Computed values

| Crystal | Symmetry | Method | Maximum ρλ over the transport axes [×10⁻¹⁶ Ω m²] | Charge-current spin polarization Pj [%] |
|---|---|---|---|---|
| W-Cr-Ir compound W2CrIr9 | P4/mmm | r2SCAN | 20.8 | -5 |